Formula  Symmetry  Functional  Result
triclinic C18H13AuFP  P-1  r²SCAN+rVV10  number of electrons in occupied 1s states per H atom 0.7; VBM-referenced center of mass of the occupied H 1s partial DOS -5.98 eV; number of electrons in occupied 2p states per F atom 5.3; VBM-referenced center of mass of the occupied F 2p partial DOS -5.82 eV
Ta4Nb3Au  Pmmm  r2SCAN  absorptive part of the interband relative permittivity at 0.5 eV 117; absorptive part of the interband relative permittivity at 0.75 eV 86; absorptive part of the interband relative permittivity at 1 eV 54; absorptive part of the interband relative permittivity at 1.25 eV 38; absorptive part of the interband relative permittivity at 1.5 eV 30; absorptive part of the interband relative permittivity at 2 eV 20